Simulation summary

## Si(111), with one H on each top Si atom, etch step (*Si)SiH2(OH) + H2O(g) → *SiH + SiH2(OH)2(g) (H2O breaking the last Si-Si back bond), 1.15 nm² cell
RPBE//r²SCAN+rVV10 results
remark: not checked against measurements
adsorption energy before reaction (negative if bound): -0.14 eV
reaction energy (from the separated reactants to the separated products): -0.92 eV
reaction energy (from the separated reactants to the adsorbed products, before desorption): -0.75 eV
desorption energy of the gaseous product: -0.17 eV

## Si₀.₅Ge₀.₅(100)(2×1) with one H per dimer atom, etch step H2O2(g) → H2O (near the surface, with no covalent bond to it) + O (on the site's own Si and its neighbour Ge), with the surface's Si-Ge (the named bond) parted (the first reaction of H2O2 near the Si-Ge dimer bond of (*Ge)(*GeH)(*Si)SiH), starting geometry around one Si atom: bonds of 1.49 Å (Si-H), 2.36 Å (Si-Si), 2.40 and 2.45 Å (Si-Ge), in a cell of 1.22 nm²
rev-vdW-DF2//r²SCAN+rVV10 results
remark: not checked against measurements; one random arrangement of the alloy
adsorption energy before reaction (negative if bound): -0.23 eV
reaction energy (from the separated reactants to the product): -4.50 eV

## α-cristobalite SiO₂ cut along the (101) plane and hydroxylated to 4.9 Q³ Si–OH groups per nm², etch step (*O)3Si(SH) + H2O(g) → (*O)2Si(OH)(SH) + *OH (H2O breaking the Si-O back bond), 1.63 nm² surface cell
rev-vdW-DF2//r²SCAN+rVV10 results
remark: not checked against measurements
adsorption energy before reaction (negative if bound): -0.52 eV
reaction energy (from the separated reactants to the product): 0.93 eV
reaction energy (from the separated reactants to the product, at the best site found): -0.08 eV

## clean (0001) face of beta-Si₃N₄, etch step HCl(g) → Cl (on 1 Si) + H (on 1 N) (HCl splitting its H-Cl bond, starting over Si and N), 1.50 nm² surface cell
rev-vdW-DF2//r²SCAN+rVV10 results
remark: not checked against measurements; the surface is metastable, as it has a lower form
adsorption energy before reaction (negative if bound): -0.70 eV
reaction energy (from the separated reactants to the product): -3.39 eV